LC-ωPBE-D3(BJ)/SMD//B3LYP-D4 with no outer waters and a literature proton hydration energy run on the aqueous half-reaction [Fe(NH3)4(H2O)2]³⁺ + e⁻ ⇌ [Fe(NH3)4(H2O)2]²⁺ (remark: the same calculation in ωB97M-V/SMD missed its lab check; the method's mean absolute error on like measurements is 0.44 V; a species may have a lower form) finished: standard reduction potential vs SHE = 1.35 V
ωB97M-V/C-PCM//B3LYP-D4 with no outer waters and a literature proton hydration energy run on aqueous half-reaction [RuO(H2O)5]²⁺ + e⁻ ⇌ [Ru(OH)2(H2O)4]⁺ (remark: the same calculation in ωB97M-V/SMD missed its lab check) finished: standard reduction potential vs SHE = 1.68 V
r2SCAN-D4/SMD//B3LYP-D4 with no outer waters and a literature proton hydration energy run on aqueous half-reaction [MoOF3(OH)(H2O)] + e⁻ ⇌ [MoOF3(OH)(H2O)]⁻ (remark: the same calculation in ωB97M-V/SMD missed its lab check; the method's mean absolute error on like measurements is 0.26 V) finished: standard reduction potential vs SHE = 0.20 V
LC-ωPBE-D3(BJ)/SMD//B3LYP-D4 with no outer waters and a literature proton hydration energy run on the aqueous half-reaction [AuCl(H2O)3]²⁺ + 2 e⁻ ⇌ [AuCl(H2O)] + 2 H2O (remark: the same calculation in ωB97M-V/SMD missed its lab check; the method's mean absolute error on like measurements is 0.44 V) finished: standard reduction potential vs SHE = 1.96 V
LC-ωPBE-D3(BJ)/SMD//B3LYP-D4 with no outer waters run on aqueous half-reaction [RuO2F(OH)(H2O)] + H2O + 2 H⁺ + 2 e⁻ ⇌ [RuF(OH)3(H2O)2] (remark: the same calculation in ωB97M-V/SMD missed its lab check; the method's mean absolute error on like measurements is 0.44 V) finished: standard reduction potential vs SHE = 1.34 V
ωB97M-V/SMD//B3LYP-D4 with 12 explicit outer waters run on the aqueous half-reaction [Cu(OH)(H2O)5]⁺ + e⁻ ⇌ [Cu(OH)(H2O)] + 4 H2O (remark: the method's mean absolute error on like measurements is 0.19 V) finished: standard reduction potential vs SHE = 0.05 V
ωB97M-V/C-PCM//B3LYP-D4 with no outer waters and a literature proton hydration energy run on aqueous half-reaction [V(H2O)6]³⁺ + e⁻ ⇌ [V(H2O)6]²⁺ (remark: the same calculation in ωB97M-V/SMD missed its lab check) finished: standard reduction potential vs SHE = 1.37 V
ωB97M-V/SMD//B3LYP-D4 with 12 explicit outer waters run on aqueous half-reaction [CoCl(H2O)5]²⁺ + e⁻ ⇌ [CoCl(H2O)5]⁺ (remark: the method's mean absolute error on like measurements is 0.19 V) finished: standard reduction potential vs SHE = 1.88 V
ωB97M-V/SMD//B3LYP-D4 with no outer waters run on aqueous half-reaction [MoO(H2O)5]²⁺ + H⁺ + e⁻ ⇌ [Mo(OH)(H2O)5]²⁺ (remark: this method missed its lab check; the method's mean absolute error on like measurements is 0.49 V) finished: standard reduction potential vs SHE = -0.01 V
r2SCAN-D4/SMD//B3LYP-D4 with 12 explicit outer waters run on [Mn(OH)₂(H₂O)₄]⁺ + H⁺ + e⁻ = [Mn(OH)(H₂O)₅]⁺ (aqueous) (remark: the method's mean absolute error on like measurements is 0.30 V) finished: standard reduction potential vs SHE = 0.54 V
PBE0-D3(BJ)/SMD//B3LYP-D4 with 12 explicit outer waters run on aqueous half-reaction [RuO2F2(H2O)2] + 2 H⁺ + 2 e⁻ ⇌ [RuF2(OH)2(H2O)2] (remark: the method's mean absolute error on like measurements is 0.19 V) finished: standard reduction potential vs SHE = 1.36 V
ωB97M-V/C-PCM//B3LYP-D4 with no outer waters run on [VO₂(H₂O)₄]⁺ + H⁺ + e⁻ = [VO(OH)(H₂O)₄]⁺ (aqueous) (remark: the same calculation in ωB97M-V/SMD missed its lab check) finished: standard reduction potential vs SHE = 1.17 V